PtInF6 (space group P-1)
functional: DFT (r2SCAN)
Pt root mean square displacement (1D RMSD) at 298 K: 0.096 Å
In root mean square displacement (1D RMSD) at 298 K: 0.102 Å
F root mean square displacement (1D RMSD) at 298 K: 0.135 Å

Sr5Bi3 (space group P63/mcm)
functional: r2SCAN+rVV10
Sr root mean square displacement (1D RMSD) at 298 K: 0.131 Å
Bi root mean square displacement (1D RMSD) at 298 K: 0.110 Å

Ba2Hf3S8 (space group C2/m)
functional: r2SCAN+rVV10
Ba root mean square displacement (1D RMSD) at 298 K: 0.114 Å
Hf root mean square displacement (1D RMSD) at 298 K: 0.101 Å
S root mean square displacement (1D RMSD) at 298 K: 0.111 Å

B1 rubidium bromide
functional: r2SCAN+rVV10
Rb root mean square displacement (1D RMSD) at 298 K: 0.173 Å
Br root mean square displacement (1D RMSD) at 298 K: 0.176 Å

TlBiPo2 (space group R-3m)
functional: r2SCAN+rVV10
Tl root mean square displacement (1D RMSD) at 298 K: 0.155 Å
Bi root mean square displacement (1D RMSD) at 298 K: 0.128 Å
Po root mean square displacement (1D RMSD) at 298 K: 0.112 Å

manganese thiophosphate (MnPS3) (space group C2/m)
functional: r2SCAN+rVV10
Mn root mean square displacement (1D RMSD) at 298 K: 0.124 Å
P root mean square displacement (1D RMSD) at 298 K: 0.095 Å
S root mean square displacement (1D RMSD) at 298 K: 0.109 Å

ThCr2Si2-type LaCo2Si2
functional: DFT (r2SCAN)
La root mean square displacement (1D RMSD) at 298 K: 0.072 Å
Co root mean square displacement (1D RMSD) at 298 K: 0.071 Å
Si root mean square displacement (1D RMSD) at 298 K: 0.077 Å

La3ZnAlS7 (space group P63)
functional: DFT (r2SCAN)
La root mean square displacement (1D RMSD) at 298 K: 0.093 Å
Zn root mean square displacement (1D RMSD) at 298 K: 0.116 Å
Al root mean square displacement (1D RMSD) at 298 K: 0.091 Å
S root mean square displacement (1D RMSD) at 298 K: 0.097 Å

CaBe2P2 (space group P-3m1)
functional: DFT (r2SCAN)
Ca root mean square displacement (1D RMSD) at 298 K: 0.080 Å
Be root mean square displacement (1D RMSD) at 298 K: 0.091 Å
P root mean square displacement (1D RMSD) at 298 K: 0.072 Å

Gd2Mo2O7 (space group I41/a)
functional: r2SCAN+U
Gd root mean square displacement (1D RMSD) at 298 K: 0.082 Å
Mo root mean square displacement (1D RMSD) at 298 K: 0.055 Å
O root mean square displacement (1D RMSD) at 298 K: 0.078 Å

Ba7Ga(BO3)6 (space group R-3)
functional: DFT (r2SCAN)
Ba root mean square displacement (1D RMSD) at 298 K: 0.103 Å
Ga root mean square displacement (1D RMSD) at 298 K: 0.083 Å
B root mean square displacement (1D RMSD) at 298 K: 0.091 Å
O root mean square displacement (1D RMSD) at 298 K: 0.109 Å

LaZnPO (space group R-3m)
functional: DFT (r2SCAN)
La root mean square displacement (1D RMSD) at 298 K: 0.070 Å
Zn root mean square displacement (1D RMSD) at 298 K: 0.094 Å
P root mean square displacement (1D RMSD) at 298 K: 0.078 Å
O root mean square displacement (1D RMSD) at 298 K: 0.085 Å

ordered Sr3.5Ca0.5RhO6 (space group R32)
functional: DFT (r2SCAN)
Sr root mean square displacement (1D RMSD) at 298 K: 0.078 Å
Ca root mean square displacement (1D RMSD) at 298 K: 0.076 Å
Rh root mean square displacement (1D RMSD) at 298 K: 0.058 Å
O root mean square displacement (1D RMSD) at 298 K: 0.084 Å

pyrite FeS2 (space group Pa-3)
functional: DFT (r2SCAN)
Fe root mean square displacement (1D RMSD) at 298 K: 0.050 Å
S root mean square displacement (1D RMSD) at 298 K: 0.055 Å

mu-Nb7Co6
functional: DFT (r2SCAN)
Nb root mean square displacement (1D RMSD) at 298 K: 0.069 Å
Co root mean square displacement (1D RMSD) at 298 K: 0.069 Å

SrLaCoO4 (space group I4mm)
functional: r2SCAN+U
Sr root mean square displacement (1D RMSD) at 298 K: 0.068 Å
La root mean square displacement (1D RMSD) at 298 K: 0.062 Å
Co root mean square displacement (1D RMSD) at 298 K: 0.050 Å
O root mean square displacement (1D RMSD) at 298 K: 0.079 Å